DFT results

Task: estimate the r2SCAN meta-GGA result for the (111) surface of KPtGa6 (P4/mmm).
Answer: specific surface energy 0.88 J/m^2

Task: estimate the r2SCAN meta-GGA result for LaCoSi3(112) surface (I4mm) (spin polarisation off).
Answer: specific surface energy 1.28 J/m^2

Q: What does r2SCAN meta-GGA give for Ca12RhCu11As12(10-13) surface (P-62m)?
A: The specific surface energy is 0.99 J/m^2.

Task: estimate the r²SCAN+rVV10 result for ZnIn2GeP4(110) surface (I-42m).
Answer: specific surface energy 0.91 J/m^2

Task: estimate the r²SCAN+rVV10 result for RhSbSe(100) surface (P213).
Answer: specific surface energy 1.23 J/m^2

Task: estimate the r2SCAN meta-GGA result for Ti7Al13(100) surface (P4/mmm).
Answer: specific surface energy 1.74 J/m^2

Q: What does r2SCAN meta-GGA give for AuGa15As15I(010) surface (Cm)?
A: The specific surface energy is 0.55 J/m^2.

Q: What does r²SCAN+rVV10 give for Sc2CuS(010) surface (Cmcm)?
A: The specific surface energy is 0.84 J/m^2.